Computed values

## bare molybdenum(110), reaction C5H13O2Si* → C3H7* + C2H6O2Si* at a full inhibitor layer of trimethoxy(propyl)silane (bound by Si(nPr)(OMe)3 → SiC5H13O2* + CH2O* + ½ H2; 2.0 per nm²), slab cell with a surface area of 1.54 nm²
r²SCAN+rVV10 results
QTAIM charge of the reacting Mo atom at the transition state: 0.06 e
QTAIM charge of the reacting Si atom at the transition state: 1.60 e
QTAIM charge of the reacting C atom at the transition state: -0.46 e